{"formula": "wurtzite aluminum nitride", "sg": "#186", "case": "Ca incorporated on the Al sublattice, charge +1, spin 1, about Cs symmetry, nucleus: Al with 4 N at 1.85 to 1.94 Å, 1.94 Å from the atom with the most spin, mean of 2 alike", "xc": "hybrid DFT (HSE06)", "remark": "the isotropic part lacks core polarization", "principal ²⁷Al hyperfine coupling of smallest magnitude [MHz]": -10.2, "intermediate-magnitude principal component of A(²⁷Al) [MHz]": -11.5, "largest-magnitude principal value of the ²⁷Al hyperfine tensor [MHz]": -11.8}